Calculated properties

A Ga atom (bonded to 5 O at 1.88 to 2.02 Å) in a-InGaZnO$_{4}$ at a low density of 5.53 g/cm³ (defect-free, quenched sample 8) was studied in HSE06 on r²SCAN geometries (remark: such values missed their lab check; a learned potential made the glass), where its nuclear quadrupole coupling constant C_Q of ⁷¹Ga equals -14.2 MHz.